Simulation summary

Cu2Au2O5 (I41/a) was studied in r2SCAN+U, where its density ρ equals 9.40 g/cm³.
Li<sub>5</sub>N (No. 51) was studied in r²SCAN, where its density ρ equals 0.93 g/cm³, its energy above the convex hull of competing phases equals 10 meV per atom, its cohesive energy (E<sub>coh</sub>) equals 2.40 eV/atom and its DOS(E<sub>F</sub>) equals 0.14 per eV per atom.